Simulation summary

* monoclinic Sn2Cu5Te7 (C2, no. 5), r2SCAN-optimized geometry with lattice parameters b < c < a: HSE06 + Boltzmann transport with a constant mean free path (remark: not checked against measurements; without dispersion, so weakly bound layers or chains may lie too far apart) transverse orbital magnetoresistance Δρ/ρ (averaged over three axes, with field times mean free path at 100 T nm) 2.1 %, transverse orbital magnetoresistance Δρ/ρ (averaged over three axes, with field times mean free path at 1000 T nm) 48 %, longitudinal orbital magnetoresistance Δρ/ρ (averaged over three axes, with field times mean free path at 100 T nm) 1.3 %, longitudinal orbital magnetoresistance Δρ/ρ (averaged over three axes, with field times mean free path at 1000 T nm) 25 %
* tetragonal Ir2LaB2C (I4/mmm, no. 139), structure optimized with r2SCAN: r²SCAN + Boltzmann transport with a constant mean free path (remark: not checked against measurements) transverse orbital magnetoresistance Δρ/ρ (averaged over three axes, with field times mean free path at 100 T nm) 0.95 %, transverse orbital magnetoresistance Δρ/ρ (averaged over three axes, with field times mean free path at 1000 T nm) 23 %, longitudinal orbital magnetoresistance Δρ/ρ (averaged over three axes, with field times mean free path at 100 T nm) 0.43 %, longitudinal orbital magnetoresistance Δρ/ρ (averaged over three axes, with field times mean free path at 1000 T nm) 9.9 %